Simulation summary

| formula | case | method | shortest adsorbate–surface O–Zr distance [Å] |
|---|---|---|---|
| ethanol on bare ZrN(100) | 0.73 intact molecules per nm² | rev-vdW-DF2 | 2.41 |